Calculated properties

Within r2SCAN, the (010) surface of Ni7Ge4 in Imm2 (no spin) is found to have a surface energy of 1.58 J/m².
Within r2SCAN, the (010) face of V20RuSi4C7 in No. 35 is found to have a surface energy of 2.71 J/m².
Within r²SCAN+rVV10, the (10-4) face of Pd7Se2 in No. 14 is found to have a surface energy of 1.23 J/m².
Within r2SCAN, the (100) face of Ca7MgV8O16 in No. 12 (remark: may be polar) is found to have a surface energy of 1.03 J/m².
The (110) surface of CsCl-type LaCd in Pm-3m was studied in r2SCAN, where its surface energy equals 0.80 J/m².
The (110) face of Mg2GeN2 in No. 135 was studied in r2SCAN, where its surface energy equals 0.92 J/m².
Within r²SCAN+U+rVV10, the (20-1) surface of GaMoO4 in C2/m is found to have a surface energy of 0.98 J/m².
The (100) face of BaPt2Ga3 in No. 63 was studied in r2SCAN, where its surface energy equals 0.86 J/m².
The (10-1) face of Au2CdSn in No. 6 was studied in r2SCAN, where its surface energy equals 0.62 J/m².
Within r2SCAN, the (111) face of Pb2TmSbO6 in No. 15 is found to have a surface energy of 0.85 J/m².
The (001) face of Cu2MgSiS4 in No. 121 was studied in r²SCAN+rVV10 (remark: may be polar), where its surface energy equals 1.56 J/m².
Within r2SCAN, the (001) face of Cu16Cd7SnSi8Se24S8 in No. 8 (remark: may be polar) is found to have a surface energy of 0.45 J/m².